Calculated properties

Within r2SCAN+rVV10, LiHo(CN2)2 (space group No. 12) is found to have a bulk elastic modulus of 65 GPa.

Li3Ca3AsP2 (space group No. 189) was studied in r²SCAN, where its bulk elastic modulus equals 51 GPa.

Within GGA-PBE, TmRh3B (space group No. 221) is found to have a bulk elastic modulus of 189 GPa.

TlPt2S3 (space group No. 164) was studied in r2SCAN+rVV10, where its bulk elastic modulus equals 43 GPa.

LaInGa (space group No. 194) was studied in r²SCAN, where its bulk elastic modulus equals 62 GPa.

WCo2Ir4Ga (space group No. 123) (non-spin-polarized) was studied in r²SCAN, where its bulk elastic modulus equals 306 GPa.

Within r²SCAN, TiB (space group No. 63) is found to have a bulk elastic modulus of 216 GPa.

Within r²SCAN, Li2MoReAl2 (space group No. 129) is found to have a bulk elastic modulus of 54 GPa.

Within r²SCAN, Ag2Cu2O3 (space group No. 141) is found to have a bulk elastic modulus of 126 GPa.

Ru2SiSe4 (space group No. 227) was studied in r²SCAN, where its bulk elastic modulus equals 87 GPa.

Within r²SCAN, Ta2NiB2H (space group No. 127) is found to have a bulk elastic modulus of 284 GPa.

BaY2F8 (space group No. 12) was studied in r²SCAN, where its bulk elastic modulus equals 89 GPa.

Cu3TiO4 (space group No. 2) was studied in r²SCAN, where its bulk elastic modulus equals 106 GPa.

GdNbN2 (space group No. 194) was studied in GGA-PBE, where its bulk elastic modulus equals 225 GPa.

Within GGA-PBE, Mg3Au (space group P63/mmc) is found to have a bulk elastic modulus of 58 GPa.

Ba2AuBi6 (space group No. 225) was studied in r2SCAN+rVV10, where its bulk elastic modulus equals 48 GPa.